First-principles data

When a chlorine atom occupying an oxygen lattice site (Cl_O) in BaBi2O6 [P-31m] (in equilibrium with the phases into which the crystal would decompose) is calculated with r²SCAN with HSE06 band edges, the formation energy E_f of the defect with charge +1 for a Fermi level at the top of the valence band is -0.40 eV.
When the (10-1) surface of MgVN2 [P2/c] (ending in MgVN2 over MgVN2, from the bulk band edges) is calculated with r2SCAN meta-GGA, the valence band maximum below the vacuum level is 3.33 eV.